We ran r²SCAN on TlPb4Sb3O13 (space group No. 160) and found that its density of states effective mass for electrons is 0.33 m0, its effective density of states for electrons at T = 300 K is 4.7e+18 per cm³, its energy separation between the two lowest conduction bands is 1.01 eV, its hole effective mass mh* is 8.4 m0, its hole DOS mass mdh is 17 m0 and its effective density of states in the valence band at 300 K is 1.7e+21 per cm³.